At the DFT (PBEsol) level, Fe substituting for Co (site 1 of 4) in Co3Pd2 (space group P-6m2) (16.7% Fe) shows a unit-cell edge length a of 2.616 Å, a c-axis lattice parameter of 20.91 Å, a mean dopant-site bond length (CN = 12) of 2.585 Å and a relative variation of the volume per atom of 0.834 %.

At the DFT (r2SCAN) level, NaScTiSnO6 (space group R3) shows a mixing energy relative to NaScTi2O6 and NaScSn2O6 in the R3 structure of -2.251 meV atom⁻¹.

At the HSE06@PBE level, the (001) surface of In2O3 (space group C2/m) (19.8 Å film) shows a computed VBM–CBM gap of 2.3 eV. Experiment gives bulk In2O3 (cubic bixbyite, Ia-3) an optical gap of 3.75 eV.

At the AM05 level, MgNiZn11 (space group P-1) shows a DOS near E_F (about ±0.4 eV) of 0.308 states/eV per atom.

According to DFT-LDA, the point defect Te_B in AlB2-type vanadium diboride (space group P6/mmm) (6.25% Te substitution) has a DOS near E_F (about ±0.4 eV) of 0.541 states/eV per atom.

At the GFN1-xTB (tight binding) level, B3AlNAs3 (space group Amm2) shows an incompressibility of 141 GPa.

At the OFR2 level, Ti4Fe (100) (space group I4/m) (10.6 Å slab) (remark: doubtful: it includes the strain energy of another functional's geometry) shows an E_surf of 2.4 J m-2.

According to DFT (r2SCAN), MgAg8Sn2 (space group C2/m) has a DOS near E_F (about ±0.4 eV) of 0.261 states/eV per atom.